DFT results

1. monoclinic K₁₅Sc₇Ir₈O₃₀ (C2/m): the study of doping limits (r2SCAN, against HSE06's band edges) p-type doping limit above the valence-band top -1.39 eV, n-type doping limit below the conduction-band bottom 3.05 eV